Simulation summary

## PtAg3Cu4 [R3m], (11-20) surface, 5.4 Å film
DFT (LDA) results
work function: 4.6 eV

## Cd3Hg2Se5 [I-4m2]
DFT-PBEsol results
lattice constant a: 4.336 Å
lattice constant c: 30.36 Å
density: 6.594 g/cm³
mean distance to the nearest neighbour: 2.643 Å
shortest distance between two atoms: 2.639 Å